Relaxed structures from a DFT study of (CH3)2NNH2 adsorbed on Ir(111) precovered with 7.8 CO per nm²

They can include metastable forms and reference structures, such as a clean host or a free molecule. Learned potentials proposed many of the starting structures, and made any amorphous part.

A slab (C10H8Ir96N2O8), relaxed in rev-vdW-DF2 with the first 64 atoms held:
124
Lattice="10.9144 0 0 -5.4572 9.4522 0 0 0 27.5" pbc="T T F"
Ir 1.364 0.788 6
Ir 4.093 0.788 6
Ir 6.822 0.788 6
Ir 9.55 0.788 6
Ir 0 3.151 6
Ir 2.729 3.151 6
Ir 5.457 3.151 6
Ir 8.186 3.151 6
Ir -1.364 5.514 6
Ir 1.364 5.514 6
Ir 4.093 5.514 6
Ir 6.822 5.514 6
Ir -2.729 7.877 6
Ir 0 7.877 6
Ir 2.729 7.877 6
Ir 5.457 7.877 6
Ir 0 0 8.228
Ir 2.729 0 8.228
Ir 5.457 0 8.228
Ir 8.186 0 8.228
Ir -1.364 2.363 8.228
Ir 1.364 2.363 8.228
Ir 4.093 2.363 8.228
Ir 6.822 2.363 8.228
Ir -2.729 4.726 8.228
Ir 0 4.726 8.228
Ir 2.729 4.726 8.228
Ir 5.457 4.726 8.228
Ir -4.093 7.089 8.228
Ir -1.364 7.089 8.228
Ir 1.364 7.089 8.228
Ir 4.093 7.089 8.228
Ir 0 1.575 10.456
Ir 2.729 1.575 10.456
Ir 5.457 1.575 10.456
Ir 8.186 1.575 10.456
Ir -1.364 3.938 10.456
Ir 1.364 3.938 10.456
Ir 4.093 3.938 10.456
Ir 6.822 3.938 10.456
Ir -2.729 6.301 10.456
Ir 0 6.301 10.456
Ir 2.729 6.301 10.456
Ir 5.457 6.301 10.456
Ir -4.093 8.665 10.456
Ir -1.364 8.665 10.456
Ir 1.364 8.665 10.456
Ir 4.093 8.665 10.456
Ir 1.364 0.788 12.684
Ir 4.093 0.788 12.684
Ir 6.822 0.788 12.684
Ir 9.55 0.788 12.684
Ir 0 3.151 12.684
Ir 2.729 3.151 12.684
Ir 5.457 3.151 12.684
Ir 8.186 3.151 12.684
Ir -1.364 5.514 12.684
Ir 1.364 5.514 12.684
Ir 4.093 5.514 12.684
Ir 6.822 5.514 12.684
Ir -2.729 7.877 12.684
Ir 0 7.877 12.684
Ir 2.729 7.877 12.684
Ir 5.457 7.877 12.684
Ir -0.003 0.015 14.917
Ir 2.745 0.014 14.9
Ir 5.448 0.018 14.932
Ir 8.205 0 14.918
Ir 1.359 2.365 14.93
Ir 4.086 2.351 14.901
Ir 6.835 2.354 14.899
Ir -2.711 4.711 14.881
Ir 0.006 4.708 14.92
Ir 2.713 4.705 14.874
Ir 5.46 4.734 14.908
Ir -4.093 7.093 14.887
Ir -1.351 7.1 14.881
Ir 1.356 7.098 14.867
Ir 4.087 7.099 14.878
Ir -1.358 2.366 14.954
Ir 4.113 3.974 17.039
Ir 6.816 3.974 17.046
Ir -2.732 6.292 17.033
Ir -4.064 8.631 17.026
Ir 0.005 6.298 17.101
Ir 2.76 6.262 17.054
Ir 1.38 8.654 17.087
Ir 5.474 6.29 17.169
Ir 4.155 8.594 17.151
Ir 0.008 1.543 17.269
Ir 8.183 1.54 17.261
Ir 2.746 1.56 17.259
Ir 5.47 1.606 17.251
Ir 1.393 3.943 17.271
Ir -1.404 3.98 17.288
Ir -1.366 8.624 17.282
C 1.427 7.084 18.441
C 5.499 2.092 19.035
C 8.083 1.175 19.064
C -0.013 1.435 19.094
C 2.78 1.463 19.098
C 1.443 4.088 19.106
C -1.646 4.207 19.103
C -1.336 8.32 19.099
N 4.307 8.002 19.245
N 5.22 6.828 19.345
H -4.041 8.141 19.478
H 3.365 7.706 19.578
H 3.661 5.441 19.699
O 1.55 7.128 19.654
H 4.646 8.73 19.893
H -3.731 6.462 20.011
C 6.456 7.281 20.026
O 5.525 2.423 20.148
O 8.04 0.876 20.186
O -1.833 4.349 20.24
H 5.29 4.93 20.235
C 4.588 5.77 20.177
O -1.324 8.103 20.237
O -0.05 1.31 20.252
O 2.802 1.378 20.253
O 1.474 4.176 20.261
H 6.227 7.569 21.067
H 4.38 6.159 21.187

A slab (C10H8Ir96N2O8), relaxed in rev-vdW-DF2 with the first 64 atoms held:
124
Lattice="10.9144 0 0 -5.4572 9.4522 0 0 0 27.5" pbc="T T F"
Ir 1.364 0.788 6
Ir 4.093 0.788 6
Ir 6.822 0.788 6
Ir 9.55 0.788 6
Ir 0 3.151 6
Ir 2.729 3.151 6
Ir 5.457 3.151 6
Ir 8.186 3.151 6
Ir -1.364 5.514 6
Ir 1.364 5.514 6
Ir 4.093 5.514 6
Ir 6.822 5.514 6
Ir -2.729 7.877 6
Ir 0 7.877 6
Ir 2.729 7.877 6
Ir 5.457 7.877 6
Ir 0 0 8.228
Ir 2.729 0 8.228
Ir 5.457 0 8.228
Ir 8.186 0 8.228
Ir -1.364 2.363 8.228
Ir 1.364 2.363 8.228
Ir 4.093 2.363 8.228
Ir 6.822 2.363 8.228
Ir -2.729 4.726 8.228
Ir 0 4.726 8.228
Ir 2.729 4.726 8.228
Ir 5.457 4.726 8.228
Ir -4.093 7.089 8.228
Ir -1.364 7.089 8.228
Ir 1.364 7.089 8.228
Ir 4.093 7.089 8.228
Ir 0 1.575 10.456
Ir 2.729 1.575 10.456
Ir 5.457 1.575 10.456
Ir 8.186 1.575 10.456
Ir -1.364 3.938 10.456
Ir 1.364 3.938 10.456
Ir 4.093 3.938 10.456
Ir 6.822 3.938 10.456
Ir -2.729 6.301 10.456
Ir 0 6.301 10.456
Ir 2.729 6.301 10.456
Ir 5.457 6.301 10.456
Ir -4.093 8.665 10.456
Ir -1.364 8.665 10.456
Ir 1.364 8.665 10.456
Ir 4.093 8.665 10.456
Ir 1.364 0.788 12.684
Ir 4.093 0.788 12.684
Ir 6.822 0.788 12.684
Ir 9.55 0.788 12.684
Ir 0 3.151 12.684
Ir 2.729 3.151 12.684
Ir 5.457 3.151 12.684
Ir 8.186 3.151 12.684
Ir -1.364 5.514 12.684
Ir 1.364 5.514 12.684
Ir 4.093 5.514 12.684
Ir 6.822 5.514 12.684
Ir -2.729 7.877 12.684
Ir 0 7.877 12.684
Ir 2.729 7.877 12.684
Ir 5.457 7.877 12.684
Ir 2.719 0.003 14.886
Ir 5.47 0.018 14.878
Ir 8.204 0.017 14.9
Ir 9.555 2.337 14.903
Ir 1.37 2.367 14.916
Ir 4.102 2.369 14.904
Ir 6.812 2.363 14.939
Ir -0.008 4.709 14.877
Ir 2.741 4.713 14.912
Ir 5.456 4.711 14.933
Ir 8.163 4.71 14.88
Ir -1.357 7.077 14.897
Ir 1.374 7.086 14.884
Ir 4.114 7.092 14.893
Ir 6.809 7.091 14.902
Ir 5.461 9.441 14.954
Ir 2.744 1.562 17.033
Ir -1.368 3.954 17.016
Ir -2.677 6.292 17.031
Ir 2.722 6.313 17.017
Ir -1.325 8.633 17.03
Ir 1.357 8.636 17.027
Ir 1.324 3.993 17.148
Ir 8.198 1.573 17.247
Ir 0.006 6.312 17.153
Ir 5.467 6.301 17.222
Ir 5.433 1.508 17.29
Ir 0.048 1.594 17.284
Ir 4.048 3.922 17.296
Ir 6.856 3.953 17.26
Ir -4 8.648 17.302
Ir 4.076 8.646 17.268
C 5.263 1.157 19.091
C 0.285 1.619 19.096
C 8.221 1.616 19.088
C 3.81 3.814 19.101
C 6.995 4.06 19.09
C 5.413 6.296 19.066
C -3.578 8.57 19.093
C 3.896 8.573 19.094
N 0.837 4.483 19.248
N 0.317 5.871 19.328
H 0.059 3.869 19.518
H 2.303 6.559 19.478
H -1.675 5.258 19.672
H 1.592 4.358 19.944
C 1.348 6.689 20.008
H 1.047 7.742 19.956
O 5.159 0.9 20.219
O 0.464 1.674 20.248
O 8.248 1.654 20.246
O 3.581 3.756 20.246
O 7.091 4.139 20.244
C -0.917 5.886 20.154
O 5.368 6.288 20.224
H -1.283 6.919 20.198
O -3.285 8.509 20.216
O 3.773 8.53 20.248
H 1.45 6.371 21.06
H -0.697 5.52 21.171

A slab (C10H8Ir96N2O8), relaxed in rev-vdW-DF2 with the first 64 atoms held:
124
Lattice="10.9144 0 0 -5.4572 9.4522 0 0 0 27.5" pbc="T T F"
Ir 1.364 0.788 6
Ir 4.093 0.788 6
Ir 6.822 0.788 6
Ir 9.55 0.788 6
Ir 0 3.151 6
Ir 2.729 3.151 6
Ir 5.457 3.151 6
Ir 8.186 3.151 6
Ir -1.364 5.514 6
Ir 1.364 5.514 6
Ir 4.093 5.514 6
Ir 6.822 5.514 6
Ir -2.729 7.877 6
Ir 0 7.877 6
Ir 2.729 7.877 6
Ir 5.457 7.877 6
Ir 0 0 8.228
Ir 2.729 0 8.228
Ir 5.457 0 8.228
Ir 8.186 0 8.228
Ir -1.364 2.363 8.228
Ir 1.364 2.363 8.228
Ir 4.093 2.363 8.228
Ir 6.822 2.363 8.228
Ir -2.729 4.726 8.228
Ir 0 4.726 8.228
Ir 2.729 4.726 8.228
Ir 5.457 4.726 8.228
Ir -4.093 7.089 8.228
Ir -1.364 7.089 8.228
Ir 1.364 7.089 8.228
Ir 4.093 7.089 8.228
Ir 0 1.575 10.456
Ir 2.729 1.575 10.456
Ir 5.457 1.575 10.456
Ir 8.186 1.575 10.456
Ir -1.364 3.938 10.456
Ir 1.364 3.938 10.456
Ir 4.093 3.938 10.456
Ir 6.822 3.938 10.456
Ir -2.729 6.301 10.456
Ir 0 6.301 10.456
Ir 2.729 6.301 10.456
Ir 5.457 6.301 10.456
Ir -4.093 8.665 10.456
Ir -1.364 8.665 10.456
Ir 1.364 8.665 10.456
Ir 4.093 8.665 10.456
Ir 1.364 0.788 12.684
Ir 4.093 0.788 12.684
Ir 6.822 0.788 12.684
Ir 9.55 0.788 12.684
Ir 0 3.151 12.684
Ir 2.729 3.151 12.684
Ir 5.457 3.151 12.684
Ir 8.186 3.151 12.684
Ir -1.364 5.514 12.684
Ir 1.364 5.514 12.684
Ir 4.093 5.514 12.684
Ir 6.822 5.514 12.684
Ir -2.729 7.877 12.684
Ir 0 7.877 12.684
Ir 2.729 7.877 12.684
Ir 5.457 7.877 12.684
Ir -0.004 0.017 14.882
Ir 2.745 0.003 14.876
Ir 8.181 0.01 14.905
Ir 4.099 2.346 14.877
Ir 6.828 2.342 14.904
Ir -1.349 2.364 14.939
Ir 1.36 2.365 14.897
Ir -2.702 4.711 14.89
Ir 0.007 4.713 14.939
Ir 2.712 4.721 14.882
Ir 5.468 4.724 14.889
Ir -4.089 7.08 14.892
Ir -1.343 7.094 14.903
Ir 1.354 7.09 14.904
Ir 4.098 7.088 14.897
Ir 0.015 9.443 14.977
Ir 2.738 1.571 17.028
Ir 4.115 3.962 17.023
Ir 6.808 3.963 17.033
Ir -2.755 6.302 17.034
Ir 2.779 6.284 17.036
Ir -4.104 8.632 17.027
Ir 4.135 8.627 17.038
Ir 8.187 1.572 17.236
Ir 0.007 6.304 17.237
Ir 5.473 6.29 17.226
Ir 0.044 1.519 17.274
Ir 5.425 1.614 17.295
Ir 1.436 3.929 17.276
Ir -1.393 3.957 17.262
Ir 1.412 8.639 17.275
Ir -1.414 8.673 17.296
C 0.212 1.301 19.094
C 8.123 1.595 19.08
C 5.197 1.893 19.101
C 1.689 3.871 19.099
C -1.468 4.013 19.101
C -0.018 6.363 19.082
C 1.791 8.441 19.068
C -1.797 8.719 19.096
N 5.504 6.317 19.492
H 4.333 4.584 19.743
H 6.723 4.609 19.717
H 3.407 6.117 19.706
H -3.303 6.167 19.668
H -4.59 8.135 19.707
H 4.671 8.129 19.7
C 6.715 5.656 20.047
C 4.32 5.63 20.07
N 5.498 7.639 20.072
O 0.318 1.146 20.24
O 8.068 1.615 20.236
O 5.029 2.079 20.235
O 1.852 3.837 20.247
O -0.041 6.411 20.238
O 2.065 8.301 20.188
O -2.068 8.759 20.225
O -1.512 4.05 20.258
H 6.686 5.72 21.146
H 4.367 5.697 21.168

A slab (C10H8Ir96N2O8), relaxed in rev-vdW-DF2 with the first 64 atoms held:
124
Lattice="10.9144 0 0 -5.4572 9.4522 0 0 0 27.5" pbc="T T F"
Ir 1.364 0.788 6
Ir 4.093 0.788 6
Ir 6.822 0.788 6
Ir 9.55 0.788 6
Ir 0 3.151 6
Ir 2.729 3.151 6
Ir 5.457 3.151 6
Ir 8.186 3.151 6
Ir -1.364 5.514 6
Ir 1.364 5.514 6
Ir 4.093 5.514 6
Ir 6.822 5.514 6
Ir -2.729 7.877 6
Ir 0 7.877 6
Ir 2.729 7.877 6
Ir 5.457 7.877 6
Ir 0 0 8.228
Ir 2.729 0 8.228
Ir 5.457 0 8.228
Ir 8.186 0 8.228
Ir -1.364 2.363 8.228
Ir 1.364 2.363 8.228
Ir 4.093 2.363 8.228
Ir 6.822 2.363 8.228
Ir -2.729 4.726 8.228
Ir 0 4.726 8.228
Ir 2.729 4.726 8.228
Ir 5.457 4.726 8.228
Ir -4.093 7.089 8.228
Ir -1.364 7.089 8.228
Ir 1.364 7.089 8.228
Ir 4.093 7.089 8.228
Ir 0 1.575 10.456
Ir 2.729 1.575 10.456
Ir 5.457 1.575 10.456
Ir 8.186 1.575 10.456
Ir -1.364 3.938 10.456
Ir 1.364 3.938 10.456
Ir 4.093 3.938 10.456
Ir 6.822 3.938 10.456
Ir -2.729 6.301 10.456
Ir 0 6.301 10.456
Ir 2.729 6.301 10.456
Ir 5.457 6.301 10.456
Ir -4.093 8.665 10.456
Ir -1.364 8.665 10.456
Ir 1.364 8.665 10.456
Ir 4.093 8.665 10.456
Ir 1.364 0.788 12.684
Ir 4.093 0.788 12.684
Ir 6.822 0.788 12.684
Ir 9.55 0.788 12.684
Ir 0 3.151 12.684
Ir 2.729 3.151 12.684
Ir 5.457 3.151 12.684
Ir 8.186 3.151 12.684
Ir -1.364 5.514 12.684
Ir 1.364 5.514 12.684
Ir 4.093 5.514 12.684
Ir 6.822 5.514 12.684
Ir -2.729 7.877 12.684
Ir 0 7.877 12.684
Ir 2.729 7.877 12.684
Ir 5.457 7.877 12.684
Ir 8.186 0 14.933
Ir 1.361 2.346 14.884
Ir 9.542 2.346 14.911
Ir 4.097 2.36 14.874
Ir 6.837 2.369 14.876
Ir -2.71 4.732 14.914
Ir -0.013 4.728 14.89
Ir 2.741 4.737 14.883
Ir 5.468 4.736 14.908
Ir -4.094 7.09 14.935
Ir -1.353 7.066 14.925
Ir 1.376 7.098 14.9
Ir 4.11 7.103 14.912
Ir -2.73 9.444 14.924
Ir 0.005 9.43 14.881
Ir 5.455 9.435 14.91
Ir 0.036 1.574 17.044
Ir 5.446 1.574 17.016
Ir 1.389 3.913 17.018
Ir 6.809 3.928 17.037
Ir 2.747 6.274 17.035
Ir -1.358 8.683 17.046
Ir 4.079 3.907 17.115
Ir 2.757 1.606 17.154
Ir 8.143 1.603 17.269
Ir -1.331 3.896 17.264
Ir -2.699 6.287 17.267
Ir 0.052 6.272 17.266
Ir 5.444 6.263 17.293
Ir -4.06 8.701 17.288
Ir 1.322 8.665 17.266
Ir 4.087 8.673 17.258
C 7.717 1.837 19.047
C 0.506 6 19.032
C -1.148 3.661 19.08
C 5.332 6.061 19.105
C -2.582 6.245 19.105
C 1.06 8.685 19.087
C -4.016 8.764 19.111
C 3.998 8.768 19.097
N 3.871 3.509 19.203
N 3.133 2.233 19.407
H 4.96 1.226 19.609
H 1.359 3.322 19.633
H 4.791 3.425 19.659
H 3.353 4.259 19.681
O 7.388 2.013 20.15
O 0.831 5.804 20.133
C 4.025 1.335 20.171
C 1.918 2.558 20.183
O -1.021 3.488 20.221
O 0.865 8.707 20.232
H 3.553 0.354 20.272
H 1.299 1.663 20.281
O 5.228 5.875 20.252
O -2.481 6.211 20.259
O -3.995 8.787 20.276
O 3.929 8.842 20.251
H 4.228 1.756 21.171
H 2.193 2.931 21.186

A slab (C10H8Ir96N2O8), relaxed in rev-vdW-DF2 with the first 64 atoms held:
124
Lattice="10.9144 0 0 -5.4572 9.4522 0 0 0 27.5" pbc="T T F"
Ir 1.364 0.788 6
Ir 4.093 0.788 6
Ir 6.822 0.788 6
Ir 9.55 0.788 6
Ir 0 3.151 6
Ir 2.729 3.151 6
Ir 5.457 3.151 6
Ir 8.186 3.151 6
Ir -1.364 5.514 6
Ir 1.364 5.514 6
Ir 4.093 5.514 6
Ir 6.822 5.514 6
Ir -2.729 7.877 6
Ir 0 7.877 6
Ir 2.729 7.877 6
Ir 5.457 7.877 6
Ir 0 0 8.228
Ir 2.729 0 8.228
Ir 5.457 0 8.228
Ir 8.186 0 8.228
Ir -1.364 2.363 8.228
Ir 1.364 2.363 8.228
Ir 4.093 2.363 8.228
Ir 6.822 2.363 8.228
Ir -2.729 4.726 8.228
Ir 0 4.726 8.228
Ir 2.729 4.726 8.228
Ir 5.457 4.726 8.228
Ir -4.093 7.089 8.228
Ir -1.364 7.089 8.228
Ir 1.364 7.089 8.228
Ir 4.093 7.089 8.228
Ir 0 1.575 10.456
Ir 2.729 1.575 10.456
Ir 5.457 1.575 10.456
Ir 8.186 1.575 10.456
Ir -1.364 3.938 10.456
Ir 1.364 3.938 10.456
Ir 4.093 3.938 10.456
Ir 6.822 3.938 10.456
Ir -2.729 6.301 10.456
Ir 0 6.301 10.456
Ir 2.729 6.301 10.456
Ir 5.457 6.301 10.456
Ir -4.093 8.665 10.456
Ir -1.364 8.665 10.456
Ir 1.364 8.665 10.456
Ir 4.093 8.665 10.456
Ir 1.364 0.788 12.684
Ir 4.093 0.788 12.684
Ir 6.822 0.788 12.684
Ir 9.55 0.788 12.684
Ir 0 3.151 12.684
Ir 2.729 3.151 12.684
Ir 5.457 3.151 12.684
Ir 8.186 3.151 12.684
Ir -1.364 5.514 12.684
Ir 1.364 5.514 12.684
Ir 4.093 5.514 12.684
Ir 6.822 5.514 12.684
Ir -2.729 7.877 12.684
Ir 0 7.877 12.684
Ir 2.729 7.877 12.684
Ir 5.457 7.877 12.684
Ir 0.007 0.017 14.911
Ir 2.742 0.014 14.903
Ir 8.209 0.002 14.897
Ir 4.107 2.343 14.928
Ir -1.356 2.388 14.924
Ir 1.364 2.364 14.937
Ir 6.831 2.366 14.904
Ir 0.016 4.709 14.909
Ir 2.729 4.7 14.881
Ir 5.462 4.723 14.925
Ir 8.185 4.718 14.897
Ir -1.358 7.088 14.882
Ir 1.356 7.087 14.858
Ir 4.091 7.094 14.881
Ir 6.819 7.082 14.894
Ir -0.017 9.447 14.908
Ir 8.195 1.547 17.045
Ir -2.741 6.3 17.033
Ir -4.079 8.64 17.03
Ir 4.107 3.957 17.055
Ir 0.013 6.303 17.083
Ir 2.755 6.275 17.06
Ir 4.125 8.641 17.138
Ir 1.399 8.67 17.081
Ir 5.441 6.325 17.174
Ir 5.5 1.545 17.257
Ir -0.023 1.553 17.295
Ir 2.751 1.557 17.279
Ir 1.413 3.936 17.265
Ir -1.369 3.975 17.257
Ir 6.804 3.958 17.304
Ir -1.389 8.609 17.274
C 1.398 7.101 18.436
C 5.786 1.256 19.064
C 2.779 1.448 19.115
C -0.221 1.516 19.107
C 6.799 3.936 19.128
C 1.569 4.065 19.096
C -1.317 4.369 19.066
C -1.43 8.22 19.078
N 4.217 8.14 19.218
N 5.099 6.957 19.413
H 3.264 7.871 19.536
H -4.136 8.235 19.498
O 1.492 7.163 19.651
H 3.495 5.635 19.771
H 4.546 8.891 19.842
C 6.326 7.425 20.095
O 5.968 1.045 20.189
O 1.68 4.134 20.247
O -1.279 4.631 20.193
H 7.035 6.593 20.159
O -1.472 7.952 20.204
O -0.381 1.44 20.262
O 2.794 1.352 20.27
O 6.807 3.913 20.292
C 4.382 6.001 20.291
H 5.048 5.169 20.526
H 6.085 7.792 21.108
H 4.084 6.505 21.227

A slab (C8Ir96O8), relaxed in rev-vdW-DF2 with the first 64 atoms held:
112
Lattice="10.9144 0 0 -5.4572 9.4522 0 0 0 27.5" pbc="T T F"
Ir 1.364 0.788 6
Ir 4.093 0.788 6
Ir 6.822 0.788 6
Ir 9.55 0.788 6
Ir 0 3.151 6
Ir 2.729 3.151 6
Ir 5.457 3.151 6
Ir 8.186 3.151 6
Ir -1.364 5.514 6
Ir 1.364 5.514 6
Ir 4.093 5.514 6
Ir 6.822 5.514 6
Ir -2.729 7.877 6
Ir 0 7.877 6
Ir 2.729 7.877 6
Ir 5.457 7.877 6
Ir 0 0 8.228
Ir 2.729 0 8.228
Ir 5.457 0 8.228
Ir 8.186 0 8.228
Ir -1.364 2.363 8.228
Ir 1.364 2.363 8.228
Ir 4.093 2.363 8.228
Ir 6.822 2.363 8.228
Ir -2.729 4.726 8.228
Ir 0 4.726 8.228
Ir 2.729 4.726 8.228
Ir 5.457 4.726 8.228
Ir -4.093 7.089 8.228
Ir -1.364 7.089 8.228
Ir 1.364 7.089 8.228
Ir 4.093 7.089 8.228
Ir 0 1.575 10.456
Ir 2.729 1.575 10.456
Ir 5.457 1.575 10.456
Ir 8.186 1.575 10.456
Ir -1.364 3.938 10.456
Ir 1.364 3.938 10.456
Ir 4.093 3.938 10.456
Ir 6.822 3.938 10.456
Ir -2.729 6.301 10.456
Ir 0 6.301 10.456
Ir 2.729 6.301 10.456
Ir 5.457 6.301 10.456
Ir -4.093 8.665 10.456
Ir -1.364 8.665 10.456
Ir 1.364 8.665 10.456
Ir 4.093 8.665 10.456
Ir 1.364 0.788 12.684
Ir 4.093 0.788 12.684
Ir 6.822 0.788 12.684
Ir 9.55 0.788 12.684
Ir 0 3.151 12.684
Ir 2.729 3.151 12.684
Ir 5.457 3.151 12.684
Ir 8.186 3.151 12.684
Ir -1.364 5.514 12.684
Ir 1.364 5.514 12.684
Ir 4.093 5.514 12.684
Ir 6.822 5.514 12.684
Ir -2.729 7.877 12.684
Ir 0 7.877 12.684
Ir 2.729 7.877 12.684
Ir 5.457 7.877 12.684
Ir 0.015 0.023 14.885
Ir 2.743 0.018 14.915
Ir 8.187 0.009 14.876
Ir 4.102 2.342 14.932
Ir -1.355 2.383 14.922
Ir 6.828 2.373 14.917
Ir 0.014 4.707 14.917
Ir 2.721 4.706 14.893
Ir 5.455 4.702 14.886
Ir 8.19 4.711 14.9
Ir -4.079 7.09 14.879
Ir -1.352 7.086 14.891
Ir 1.355 7.087 14.876
Ir 4.088 7.091 14.872
Ir -0.018 9.447 14.921
Ir 1.359 2.361 14.954
Ir 8.197 1.537 17.046
Ir -2.751 6.304 17.031
Ir 5.445 6.325 17.047
Ir -4.109 8.62 17.048
Ir 4.126 8.646 17.033
Ir 4.102 3.963 17.052
Ir 0.01 6.294 17.083
Ir 2.791 6.297 17.122
Ir 1.414 8.665 17.112
Ir -0.031 1.521 17.299
Ir 2.741 1.555 17.267
Ir 5.503 1.55 17.258
Ir 1.399 3.946 17.266
Ir -1.38 3.96 17.264
Ir 6.787 3.978 17.291
Ir -1.39 8.605 17.28
C 1.5 7.159 18.514
C -0.238 1.294 19.123
C 5.798 1.367 19.082
C 2.78 1.487 19.115
C 1.561 4.109 19.105
C -1.422 4.155 19.106
C 6.536 4.252 19.104
C -1.478 8.235 19.095
O 1.428 7.132 19.705
O 5.993 1.241 20.213
O 6.348 4.437 20.229
O -1.543 7.978 20.218
O -0.379 1.152 20.261
O 2.812 1.431 20.268
O 1.665 4.204 20.25
O -1.449 4.283 20.253
